DFT results

Formula  System  Method  Remark  Result
a-MoO3 with 4.1 OH/nm² (Mo native oxide model)  reaction RuCp2 → C10H9Ru* + H* (by C-H scission, and then H2O leaves to the gas, taking the surface's OH with it; RuCp2 = bis(cyclopentadienyl)ruthenium), at a gas pressure of 10 Pa, in a 1.46 nm² simulation cell  transition-state theory on HSE06-D3(BJ)//r2SCAN+rVV10  r2SCAN+rVV10 missed its lab check on sticking probabilities; a lower path may exist; a spin crossing wasn't calculated; a structure isn't fully relaxed; an electron probably moves on adsorption; from a constrained structure, not a true saddle; its electronic state is in doubt; one patch of a glass that a learned potential made; the adsorbed molecule is an ion; the path was followed in a higher electronic state; with estimated vibrations  Arrhenius activation energy of the reaction from the adsorbed state (250 °C) 1.91 eV; log10 of the rate constant of the reaction from the adsorbed state in s⁻¹ (250 °C) -6.3
amorphous Si3N4 with 4.3 NH2 and 4.3 NH per nm²  reaction N-H* + HfCl4 → N-HfCl3* + HCl at a full inhibitor layer of (3-aminopropyl)triethoxysilane (bound by APTES → SiC9H22NO3* + H*; 1.7 per nm²), 1.16 nm² cell, gas at 10 Pa  transition-state theory on optB88-vdW//r2SCAN+rVV10  not checked against measurements; its edge-sharing tetrahedra may be unusually reactive; one patch of a glass that a learned potential made; the reference layer relaxed to a lower form; the slab has a lower form; with estimated vibrations  Arrhenius activation energy of the reaction from the adsorbed state (250 °C) 1.30 eV; log10 of the rate constant of the reaction from the adsorbed state in s⁻¹ (250 °C) 0.6; log10 of the reaction probability per collision (250 °C) -0.8